Simulation summary

compound, system, method, nuclear quadrupole coupling constant of ¹¹B [MHz], site spin magnetisation (Voronoi-cell integration) [electrons]
c-BN, "vanadium substitutional on B, charge +1, spin 1/2, about D2d symmetry, nucleus: B with 4 N at 1.55 to 1.57 Å, 4.44 Å from the atom with the most spin, mean of 8 alike", r2SCAN on HSE06 geometries, -0.18, 0.000